Calculated properties

[r2SCAN+rVV10] tetragonal Hf2NiZnN (space group P4/nmm), (101) slab, 13.0 Å thin film (remark: doubtful: it includes the strain energy of another functional's geometry): surface energy = 2.20 J/m²
[SevenNet-l3i5 (machine-learned potential)] BaZnO2 (space group Pna21), (100) surface, 9.5 Å film: surface energy = 0.33 J/m²
[HSE06 hybrid DFT] In2AlAs2Sb (space group Cm): me* = 0.06 m₀
[HISS] monoclinic HfTa3V4C8 (space group Pm), substitutional Nb impurity at the vanadium site (site 2 of 4), on 1 of 8 sublattice sites: density of states within about 0.4 eV of the Fermi energy = 0.302 states/eV per atom
[HSE06 hybrid DFT] tetragonal Ca4PbTe5 (space group I4/mmm), (100) slab, 9.0 Å thin film: calculated smallest valence-to-conduction band gap at the same k-point = 1.896 eV
[vdW-DF3-opt1] MgAuIn, film with its surfaces parallel to the (110) planes, ~9 Å thick, outermost Au replaced by Cu: density of states within about 0.2 eV of the Fermi energy = 0.384 states/eV per atom
[PET-OMat-S (machine-learned potential)] tetragonal WFePd6 (space group P4/mmm), neutral Pd-on-Fe antisite, relative to the pure elements, supercell of 32 atoms: formation energy E_f = -0.40 eV
[r2SCAN meta-GGA] Ni2SiO4 (space group Fd-3m), Se substituting for Ni, 1 in 8: energy of substitution = 5.59 eV
[MACE-MPA-0 (machine-learned potential)] tetragonal Hf4AgPd3Cu4 (space group I4mm): incompressibility = 138 GPa
[r2SCAN meta-GGA] CrFeRh14 (space group P4/mmm), Cu substituting for Rh (site 2 of 5), 1 in 28: energy of substitution = 0.02 eV
[r2SCAN+D3(BJ)] monoclinic Mg2VBr6 (space group C2/m), 2D sheet, number of layers: 2: valence band maximum below the vacuum level = 5.39 eV
[EAM (force field)] rhombohedral Co2Ni2Cu3 (space group R-3m), (0001) slab, 14.3 Å thin film: surface energy = 1.78 J/m²
[DFT (PBEsol)] tetragonal CaMnIrGe2 (space group I-4m2): formation energy from the elements = -0.53 eV atom⁻¹
[AM05] tetragonal InBi (space group P4/nmm), substitutional Ru impurity at the In site, on 1 of 16 sublattice sites: density of states within about 0.4 eV of the Fermi energy = 0.455 states/eV per atom
[DFT (PBEsol)] tetragonal RbAlO2 (space group I-42d), (110) slab, 7.9 Å thin film: valence band maximum below the vacuum level = 4.77 eV
[HSE06 hybrid DFT] Ta3Mo2 (space group R-3m): density of states within about 0.4 eV of the Fermi energy = 0.628 states/eV per atom
[vdW-DF3-opt1] rhombohedral In3Se (space group R-3m), (11-20) slab, 3.9 Å thin film: work function Φ = 4.17 eV
[DFT (PBEsol)] monoclinic ordered Sn0.4Si0.1Ge0.5 (space group Cm), neutral missing Sn atom (site 3 of 4), relative to the pure elements, supercell of 30 atoms: formation energy E_f = 1.37 eV
[DFT (PBEsol)] tetragonal Al2SiS (space group I-42d), (110) slab, 15.7 Å thin film: calculated VBM–CBM gap = 0.57 eV
[r2SCAN meta-GGA] tetragonal MnFeAl (space group P4/nmm) (remark: doubtful): formation energy from the elements = -0.20 eV atom⁻¹
[r2SCAN+D3(BJ)] orthorhombic AgHS (space group Aem2): me* = 0.56 m₀
[r2SCAN meta-GGA] hexagonal TiNiSi (space group P-62m), (10-10) slab, 15.7 Å thin film: surface energy = 2.75 J/m²
[DFT (PBEsol)] orthorhombic TiNb3Ga2 (space group Cmmm), (100) slab, 10.7 Å thin film: average nearest-neighbor distance ⟨dNN⟩ = 2.711 Å, film thickness measured between the outermost atomic centers = 9.027 Å, minimum nearest-neighbour distance = 2.619 Å
[HSE12s] Hf2TaSSe5 (space group Cm), sheet, 2 layers: density of states within about 0.2 eV of the Fermi energy = 0.271 states/eV per atom